Computed values

Q: What does r2SCAN give for Ti2AlN (space group P63/mmc, #194) (MAX phase, shear system (0001)[2-1-10], all other stress components held at zero)?
A: The length of the most stretched Ti–Al bond at 0% shear strain is 2.822 Å, the length of the most stretched Ti–Al bond at 1.4% shear strain is 2.843 Å, the length of the most stretched Ti–Al bond at 3.5% shear strain is 2.878 Å, the length of the most stretched Ti–Al bond at 7% shear strain is 2.948 Å, the length of the most stretched Ti–Al bond at 10.5% shear strain is 3.032 Å and the length of the most stretched Ti–Al bond at 12.2% shear strain is 3.080 Å.